DFT results

crystal; space group; system; functional; remark; total spin population on the Ge atoms [electrons]; total spin population on the N atoms [electrons]; total spin population on the Si atoms [electrons]
beta-Si3N4; P63/m; Ge_{N} defect, q = +2, S = 1/2, 3-fold coordinated N site with a mean Si–N distance of 1.73 Å, approximate C1 symmetry; PBEsol on HSE06 geometries; this charge is never the stable one; 0.30; 0.47; 0.23